{"compound": "methylated amorphous SiO2 (a model of SiOCH), with 2.8 Si-CH3 and 1.4 OH per nm²", "system": "reaction [C2H3O2]* + RuCpEt(CO)2 → [C2H3O2]Ru(C5H5)Et(CO)* + CO (RuCpEt(CO)2 = dicarbonyl(cyclopentadienyl)(ethyl)ruthenium) at a full inhibitor layer of acetic acid (bound by AcOH + OH* → C2H3O2* + H2O; 0.7 per nm²), 1.45 nm² cell", "method": "optB88-vdW//r²SCAN+rVV10", "remark": "not checked against measurements; one patch of a glass that a learned potential made; the slab may have a lower form", "reaction energy from the separated reactants to the adsorbed products [eV]": 1.08, "reaction energy from the separated reactants to the separated products [eV]": 1.38}
{"compound": "PO* → O* + P* on Si-terminated CoSi2(111)", "method": "rev-vdW-DF2", "remark": "not checked against measurements", "ΔE of reaction with adsorbates at infinite separation [eV]": 0.48}